Calculated properties

compound & symmetry & case & theory & remark & result \\
\hline
YbPd$_2$Pt & P4/mmm, No. 123 & - & DFT-PBEsol & - & C$_{13}$ 130.6 GPa; C$_{33}$ 200.7 GPa; C$_{44}$ 84.87 GPa; Poisson's ratio ν$_H$ in the Hill approximation 0.327; longitudinal wave velocity of the polycrystalline aggregate 3.915 km s⁻¹; shear sound speed (polycrystalline) 1.987 km s⁻¹ \\
Cu$_3$NbSeTe$_3$ & R3m, No. 160 & - & DFT-HSE06 & - & E$_f$ -0.49 eV atom⁻¹ \\
MgCd2SSe2 & P3m1 & - & BEEF-vdW & - & E$_f$ -0.77 eV atom⁻¹ \\
CaAgBi & P-6m2 & - & SCAN & - & calculated band gap 0.00 eV \\
Y$_5$BSe$_4$ & I4/m, No. 87 & - & DFT-PBEsol & without LO-TO splitting & highest optical phonon frequency at Γ 447 cm⁻¹ \\
CuMn$_2$Se$_4$ & Fd$\bar{3}$m, No. 227 & all spins aligned parallel & OFR2 & - & maximum local spin moment 2.964 Bohr magnetons \\
Ba5Hg & C2/m & - & SOGGA & - & average volume per atom 49.1 A^3/atom \\
Zn$_6$TeS$_5$ & P31m, No. 157 & - & PET-OMat-S+D3(BJ) (machine-learned potential) & - & E$_f$ -0.77 eV atom⁻¹ \\